formula; space group; system; functional; result; experimental value
PdNi; R-3m; -; DFT (PBEsol); "lattice constant a 2.652 Å; lattice constant c 12.51 Å; density 10.79 g/cm³; mean distance to the nearest neighbour 2.587 Å; shortest distance between two atoms 2.587 Å"; -
δ′-niobium(III) nitride(10-10) surface; -; 5.1 Å thick film; DFT (PBE); work function 2.99 eV; NbN (phase not stated): work function 3.92 eV